At the PBEsol level, YScCu (No. 157) shows a density of states within about 0.4 eV of the Fermi energy of 0.868 states/eV per atom. According to AM05, osmium on the ruthenium site in La₃Ru (No. 62) (substitution level 1/8) has a density of states within about 0.4 eV of the Fermi energy of 1.148 states/eV per atom. At the r2SCAN level, Ti4GaC2 (Cmcm) shows a density of states within about 0.4 eV of the Fermi energy of 0.484 states/eV per atom. According to HSE12, Mn substituting for Hf in Hf2GaAl3 (R-3m) (1 in 8) has a density of states within about 0.4 eV of the Fermi energy of 0.235 states/eV per atom, a spin polarisation in the vicinity of the Fermi level of 12.40 %, a total magnetization of the cell of 2.971 μB and a largest local magnetic moment (spin contribution) of 4.315 μB. At the OFR2 level, arsenic on the germanium site (site 1 of 7) in Ge₇Si₆C₃ (No. 160) (x_As = 4.76%) shows a density of states within about 0.4 eV of the Fermi energy of 0.171 states/eV per atom. According to TM, a neutral vacancy on the aluminum sublattice (site 5 of 7) in Ti₅Al₁₁ (No. 99) (supercell of 32 atoms) has a density of states within about 0.4 eV of the Fermi energy of 0.510 states/eV per atom. At the r2SCAN level, niobium on the molybdenum site (next to 2 Mo and 6 Ta) in Ta₅Mo₃ (No. 25) (substitution level 1/12) shows a density of states within about 0.4 eV of the Fermi energy of 0.913 states/eV per atom. At the HSE06 level, Au₂Ag₁₂In₅ (No. 12) shows a density of states within about 0.4 eV of the Fermi energy of 0.225 states/eV per atom. At the BEEF-vdW level, cadmium on the mercury site in Cu₂HgSnS₂Te₂ (No. 42) (substitution level 1/4) shows a density of states within about 0.4 eV of the Fermi energy of 0.214 states/eV per atom. At the vdW-DF-C09 level, 1T-silicon ditelluride shows a density of states within about 0.4 eV of the Fermi energy of 0.431 states/eV per atom. According to r²SCAN+SOC, calcium on the yttrium site (next to 3 As and 3 Bi) in Y₆As₂SbBi₃ (No. 2) (substitution level 1/18) has a density of states within about 0.4 eV of the Fermi energy of 0.172 states/eV per atom. According to MVS, lead on the hafnium site (6-fold site) in Hf₃Si₂ (No. 127) (substitution level 1/18) has a density of states within about 0.4 eV of the Fermi energy of 0.486 states/eV per atom. At the HLE17 level, cadmium on the indium site in MgLaAgIn (No. 216) (substitution level 1/8) shows a density of states within about 0.4 eV of the Fermi energy of 1.055 states/eV per atom. At the BEEF-vdW level, Ir₂RhAl₄ (No. 10) shows a density of states within about 0.4 eV of the Fermi energy of 0.406 states/eV per atom and a formation energy referenced to the R3̄m phases of Ir₃Al₄ and Rh₃Al₄ of 7.870 meV/atom. At the OFR2 level, Sc₈ZrN₆ (No. 148) shows a density of states within about 0.4 eV of the Fermi energy of 0.365 states/eV per atom. At the LDA level, zinc on the indium site in InSn (No. 59) (x_Zn = 25%) shows a density of states within about 0.4 eV of the Fermi energy of 0.467 states/eV per atom. At the HSE06 level, Ga substituting for Al (next to 2 Al) in Y3CuAl3 (P-1) (1 in 12) shows a density of states within about 0.4 eV of the Fermi energy of 0.556 states/eV per atom. According to LDA, a neutral aluminum-on-tungsten antisite defect in WCrFeAl (No. 216) (supercell of 32 atoms) has a density of states within about 0.4 eV of the Fermi energy of 0.982 states/eV per atom, a spin polarisation in the vicinity of the Fermi level of -41.32 %, a total magnetization of the cell of 10.69 μB and a largest local magnetic moment (spin contribution) of 1.316 μB. At the PBEsol+SOC level, NbCrC₂ (No. 123) shows a density of states within about 0.4 eV of the Fermi energy of 0.619 states/eV per atom, a largest local magnetic moment (spin contribution) of 1.784 μB and a magnitude of the largest atomic orbital magnetic moment of 0.023 μB. According to optB88-vdW, a neutral vacancy on the cobalt sublattice in RuCo₂PtAl₄ (No. 166) (supercell of 32 atoms) has a density of states within about 0.4 eV of the Fermi energy of 0.396 states/eV per atom. At the BEEF-vdW level, Pd₂Au₁₆In₉ (No. 8) (middle pair) shows a density of states within about 0.4 eV of the Fermi energy of 0.326 states/eV per atom. At the BEEF-vdW level, a neutral Au vacancy (8-fold site) in Y4Au3Zn (P4/mmm) (32-atom cell) (remark: doubtful) shows a density of states within about 0.4 eV of the Fermi energy of 0.786 states/eV per atom. At the WC level, iridium on the germanium site in A15 niobium-germanium (No. 223) (x_Ir = 25%) shows a density of states within about 0.4 eV of the Fermi energy of 0.936 states/eV per atom. At the PBEsol level, a neutral vacancy on the germanium sublattice in Sr₃AuIn₃Ge₂ (No. 157) (supercell of 27 atoms) shows a density of states within about 0.4 eV of the Fermi energy of 0.304 states/eV per atom. At the HSE06 level, a neutral interstitial hydrogen atom in Mg₁₄GaSn (No. 38) (supercell of 32 atoms) shows a density of states within about 0.4 eV of the Fermi energy of 0.327 states/eV per atom. At the HSEsol level, a neutral yttrium-on-barium antisite defect (site 1 of 2) in Ba₃YSb₂O₉ (No. 164) (supercell of 30 atoms) (remark: doubtful: the cell's symmetry or starting geometry may have kept it from a lower structure) shows a density of states within about 0.4 eV of the Fermi energy of 0.058 states/eV per atom. At the r2SCAN level, germanium on the gallium site in Hf₆RuGa₂ (No. 189) (substitution level 1/6) shows a density of states within about 0.4 eV of the Fermi energy of 0.857 states/eV per atom. According to M06-SX, Y₃NiAl₃Ge₂ (No. 157) has a density of states within about 0.4 eV of the Fermi energy of 0.297 states/eV per atom. At the HISS level, TiTaCr4 (F-43m) shows a density of states within about 0.4 eV of the Fermi energy of 0.360 states/eV per atom. According to r2SCAN, a neutral cobalt-on-hafnium antisite defect (next to 12 Co, 1 Fe and 3 Hf) in Hf₃FeCo₈ (No. 160) (supercell of 36 atoms) has a density of states within about 0.4 eV of the Fermi energy of 0.878 states/eV per atom, a spin polarisation in the vicinity of the Fermi level of -52.63 %, a total magnetization of the cell of 42.78 μB and a largest local magnetic moment (spin contribution) of 3.155 μB. According to LDA, a neutral Pd vacancy (site 2 of 4) in Pd7Cu3 (C2/m) (30-atom cell) has a density of states within about 0.4 eV of the Fermi energy of 1.071 states/eV per atom. According to rev-vdW-DF2, MgV6P4 (P-6m2) has a density of states within about 0.4 eV of the Fermi energy of 0.842 states/eV per atom.